Calculated properties

orthorhombic Ba₂Ta₂TeO₁₀ (Pbca) was studied in r2SCAN, where its stiffness matrix element C11 equals 213 GPa, its stiffness matrix element C12 equals 51.2 GPa, its stiffness matrix element C13 equals 54.3 GPa, its stiffness matrix element C22 equals 117 GPa, its stiffness matrix element C23 equals 50.8 GPa and its stiffness matrix element C33 equals 147 GPa.
Within r²SCAN+rVV10, trigonal Rb₂KRhCl₆ (P3̄m1) is found to have a stiffness matrix element C11 of 28.1 GPa, a stiffness matrix element C12 of 7.9 GPa, a stiffness matrix element C13 of 2.7 GPa, a stiffness matrix element C33 of 22.8 GPa, a stiffness matrix element C44 of 4.7 GPa and a stiffness matrix element C14 of 0.8 GPa.
Within r2SCAN, Sc3HfZr2N6 (C2/m) is found to have a stiffness matrix element C46 of 9.6 GPa.
hexagonal Y₃RhPd₂Sn₃ (P6̄2m) was studied in r2SCAN, where its stiffness matrix element C11 equals 173 GPa, its stiffness matrix element C12 equals 64.2 GPa, its stiffness matrix element C13 equals 94.9 GPa, its stiffness matrix element C33 equals 116 GPa and its stiffness matrix element C44 equals 60.8 GPa.
Within r2SCAN, Cu6NiGeS8 (F-43m) is found to have a stiffness matrix element C11 of 109 GPa, a stiffness matrix element C12 of 75.1 GPa and a stiffness matrix element C44 of 37.3 GPa.
Within r2SCAN, tetragonal CaPtAl₅ (P4/mmm) is found to have a stiffness matrix element C11 of 201 GPa, a stiffness matrix element C12 of 24.3 GPa, a stiffness matrix element C13 of 45.6 GPa, a stiffness matrix element C33 of 172 GPa, a stiffness matrix element C44 of 64.9 GPa and a stiffness matrix element C66 of 45.6 GPa.
Within r2SCAN, monoclinic Ca₂ZnRhO₆ (C2/m) is found to have a stiffness matrix element C46 of -3.9 GPa.
Within r²SCAN+U, monoclinic CsCrP₂O₇ (P2₁/c) is found to have a stiffness matrix element C11 of 111 GPa, a stiffness matrix element C12 of 44.5 GPa, a stiffness matrix element C13 of 32.9 GPa, a stiffness matrix element C22 of 133 GPa, a stiffness matrix element C23 of 25.8 GPa and a stiffness matrix element C33 of 169 GPa.
tetragonal CaMg₃Ag₄ (P4/mmm) was studied in r2SCAN, where its stiffness matrix element C11 equals 106 GPa, its stiffness matrix element C12 equals 21.9 GPa, its stiffness matrix element C13 equals 47.6 GPa, its stiffness matrix element C33 equals 81.9 GPa, its stiffness matrix element C44 equals 32.6 GPa and its stiffness matrix element C66 equals 12.7 GPa.
orthorhombic Ba₃Te₂Se (Immm) was studied in r²SCAN+rVV10, where its stiffness matrix element C44 equals 12.9 GPa, its stiffness matrix element C55 equals 36.6 GPa and its stiffness matrix element C66 equals 13.1 GPa.
Within r2SCAN, Hf4C2N (C2/m) is found to have a stiffness matrix element C11 of 370 GPa, a stiffness matrix element C12 of 113 GPa, a stiffness matrix element C13 of 127 GPa, a stiffness matrix element C22 of 435 GPa, a stiffness matrix element C23 of 88.9 GPa and a stiffness matrix element C33 of 393 GPa.
Within r²SCAN+U, monoclinic BiMnO₃ (C2/c) is found to have a stiffness matrix element C11 of 195 GPa, a stiffness matrix element C12 of 59.0 GPa, a stiffness matrix element C13 of 82.0 GPa, a stiffness matrix element C22 of 160 GPa, a stiffness matrix element C23 of 53.3 GPa and a stiffness matrix element C33 of 233 GPa.